DFT results

Formula; Symmetry; System; Theory; Remark; Result
Ti5Si3; P63/mcm; S trapped at a vacancy of Ti, the lowest of the inequivalent Ti sites, S next to 5 Ti; PBEsol on rescaled r2SCAN geometries; "not checked against measurements; includes the vacancy's move to another kind of site; a site further from the vacancy may bind it more"; "E_b of interstitial S to the vacancy (no ZPE, E_b > 0 for attraction) -0.55 eV; vacancy trap binding energy for the sulfur interstitial (attraction positive, r2SCAN ZPVE included) -0.55 eV"
amorphous gallium-zinc oxide (5:1 Ga:Zn); -; "Ga atom (bonded to 4 O; 3.95 Å from the defect) at interstitial H (charge -1; as a hydroxyl; nearest metals Ga at 2.2 Å, Zn at 2.5 Å, Ga at 2.5 Å, Ga at 2.7 Å and Ga at 3.1 Å)"; HSE06 on r2SCAN geometries; "such values missed their lab check; a learned potential made the glass; metals trap two of the electrons; includes a lasting rearrangement of the glass"; C_Q(⁷¹Ga) -21.7 MHz
SiH3 adsorbed on Si-terminated PtSi(011) (axes b < a < c) precovered with 17.7 Pt per nm²; -; 1.58 nm² cell; rev-vdW-DF2; "this method missed its lab check on clean surfaces; a bond is so stretched that an adsorbate may be little more than its pieces"; "formation energy (reference species: SiH4(g), H2(g)) -1.73 eV; coverage-induced change in adsorption energy from the clean surface (positive if weaker) -0.83 eV"
Ge4SeS3; P-1; K on Ge's site, an ordered alloy, on the 2i site with 3 S neighbours at a mean 2.44 Å; r2SCAN+rVV10; -; Bader charge of the K atom in charge state -1 0.77 e
Al(CH3CH(CH2)CH3)2* + ZrI4* → Al(CH3CH(CH2)CH3)2I* + ZrI3* on Al-terminated D0_23 ZrAl3(110); -; -; r2SCAN+rVV10//rev-vdW-DF2; this method puts whole depositions too far uphill; reaction energy with each species adsorbed separately 0.45 eV
V on Si's site with added H near the interface of nitrided SiO2 on the polar faces of 4H-SiC; -; 3.1 Å into the 4H-SiC from interface 1, the Si face, (0001), of 4H-SiC against nitrided SiO2; hybrid DFT (HSE06); one site in one model; "net spin magnetic moment in charge state +1 1 μ_B; largest Hirshfeld-projected spin on any one atom, an V atom, charge state +1 0.90 μ_B"
HfO2; Pca21; silicon-magnesium pair (Si_{Hf}–Mg_{Hf}), charge -3, spin 1/2, about C1 symmetry, nucleus: O with 3 Hf at 2.07 to 2.14 Å, 2.72 Å from the atom with the most spin; DD-PBE0 on HSE06 geometries; the electron may be partly the host's own; "Fermi contact hyperfine coupling a_iso of ¹⁷O -39.4 MHz; anisotropic ¹⁷O hyperfine coupling constant b (A∥ = a + 2b) -3.88 MHz; eQV_zz/h at the ¹⁷O nucleus -1.41 MHz; Voronoi atomic spin population ρ 0.045 electrons"
c-CH2CH2CH2CHCHCH/Pt(111); -; -; optB88-vdW//rev-vdW-DF2; the same calculation in rev-vdW-DF2 missed its lab check; formation energy (reference species: CH4(g), H2(g)) 3.84 eV